Simulation summary

* cubic Cs4NaCr3Br12 in Im-3m: r2SCAN+U+rVV10 average Cs Bader charge 0.85 e, average Na Bader charge 0.87 e, average Cr Bader charge 1.37 e, average Br Bader charge -0.70 e
* CrTi2Se4 in C2/m: r²SCAN average Cr Bader charge 1.15 e, average Ti Bader charge 1.55 e, average Se Bader charge -1.06 e
* monoclinic TaVSe3 in C2/m: r2SCAN+rVV10 average Ta Bader charge 1.36 e, average V Bader charge 1.12 e, average Se Bader charge -0.83 e
* orthorhombic K2PdSe2 in Immm: r2SCAN+rVV10 average K Bader charge 0.79 e, average Pd Bader charge 0.04 e, average Se Bader charge -0.81 e
* cubic Pd3Sn2S2 in I2_13: r²SCAN average Pd Bader charge -0.16 e, average Sn Bader charge 0.80 e, average S Bader charge -0.56 e
* monoclinic Ce2VWN6 in P2_1/c: r²SCAN average Ce Bader charge 2.10 e, average V Bader charge 2.02 e, average W Bader charge 2.52 e, average N Bader charge -1.46 e
* orthorhombic Hf2AlSn3 in Amm2: r²SCAN average Hf Bader charge 1.21 e, average Al Bader charge 0.31 e, average Sn Bader charge -0.91 e
* Sr2CuNSe in P4/mmm: r²SCAN average Sr Bader charge 1.46 e, average Cu Bader charge 0.23 e, average N Bader charge -1.68 e, average Se Bader charge -1.47 e
* tetragonal WMoB2 in I-4m2: r²SCAN average W Bader charge 0.82 e, average Mo Bader charge 0.75 e, average B Bader charge -0.78 e
* Sc4Pd2CuAu in R-3m: r²SCAN average Sc Bader charge 1.59 e, average Pd Bader charge -1.68 e, average Cu Bader charge -1.23 e, average Au Bader charge -1.78 e
* rhombohedral CaNi4O8 in R-3m: r2SCAN+U average Ca Bader charge 1.66 e, average Ni Bader charge 1.48 e, average O Bader charge -0.95 e
* cubic Ca3Fe4Ge4 in I-43m: r²SCAN average Ca Bader charge 1.38 e, average Fe Bader charge 0.05 e, average Ge Bader charge -1.09 e
* monoclinic Mo3Al2Si4 in C2: r²SCAN average Mo Bader charge -0.41 e, average Al Bader charge 1.76 e, average Si Bader charge -0.57 e
* monoclinic Ba6Pd2HBr3 in C2/m: r2SCAN+rVV10 average Ba Bader charge 1.17 e, average Pd Bader charge -1.77 e, average H Bader charge -0.84 e, average Br Bader charge -0.89 e
* tetragonal BaCeTi2O5 in P4/mmm: r2SCAN+U average Ba Bader charge 1.56 e, average Ce Bader charge 1.84 e, average Ti Bader charge 1.77 e, average O Bader charge -1.39 e
* orthorhombic Ti2Pt8Si in Immm: r²SCAN average Ti Bader charge 1.69 e, average Pt Bader charge -0.65 e, average Si Bader charge 1.81 e
* monoclinic Ca2PtIrO6 in C2/m: r²SCAN average Ca Bader charge 1.59 e, average Pt Bader charge 1.53 e, average Ir Bader charge 1.72 e, average O Bader charge -1.07 e
* tetragonal CoNiIr2 in I-4m2: r²SCAN average Co Bader charge 0.47 e, average Ni Bader charge 0.21 e, average Ir Bader charge -0.34 e
* triclinic BaAsF5 in P-1: r²SCAN average Ba Bader charge 1.75 e, average As Bader charge 2.07 e, average F Bader charge -0.77 e
* orthorhombic Rb2Ag2TiSe4 in C222: r2SCAN+rVV10 average Rb Bader charge 0.82 e, average Ag Bader charge 0.21 e, average Ti Bader charge 1.63 e, average Se Bader charge -0.92 e
* W2TeSe3 in P3m1: r2SCAN+rVV10 average W Bader charge 1.06 e, average Te Bader charge -0.32 e, average Se Bader charge -0.60 e
* tetragonal LaScAg2 in P4/mmm: r²SCAN average La Bader charge 1.16 e, average Sc Bader charge 1.55 e, average Ag Bader charge -1.35 e
* rhombohedral Mg3Ni8In in R3m: r²SCAN average Mg Bader charge 1.60 e, average Ni Bader charge -0.64 e, average In Bader charge 0.32 e
* monoclinic TlAg2F6 in P2_1/c: r²SCAN average Tl Bader charge 1.91 e, average Ag Bader charge 1.08 e, average F Bader charge -0.68 e
* Ti4Nb3Al in P4/mmm: r²SCAN average Ti Bader charge 0.80 e, average Nb Bader charge -0.76 e, average Al Bader charge -0.92 e
* orthorhombic Sr3Zn2Al3 in Cmcm: r²SCAN average Sr Bader charge 1.28 e, average Zn Bader charge -1.36 e, average Al Bader charge -0.38 e
* triclinic C7H6ClNO5 in P-1: r2SCAN+rVV10 average C Bader charge 0.31 e, average H Bader charge 0.39 e, average O Bader charge -0.94 e, average N Bader charge 0.38 e, average Cl Bader charge -0.19 e
* monoclinic Ti3CoPt in P2_1/m: r²SCAN average Ti Bader charge 1.22 e, average Co Bader charge -1.21 e, average Pt Bader charge -2.44 e
* YAgSn3 in Pbcm: r²SCAN average Y Bader charge 1.54 e, average Ag Bader charge -0.39 e, average Sn Bader charge -0.38 e
* tetragonal Zr2Nb2Au in I4/mmm: r²SCAN average Zr Bader charge 1.13 e, average Nb Bader charge -0.33 e, average Au Bader charge -1.61 e
* AgI3O8 in Pnc2: r²SCAN average Ag Bader charge 0.77 e, average I Bader charge 2.70 e, average O Bader charge -1.11 e
* monoclinic K3YSc2S6 in C2/m: r²SCAN average K Bader charge 0.80 e, average Y Bader charge 2.03 e, average Sc Bader charge 1.90 e, average S Bader charge -1.38 e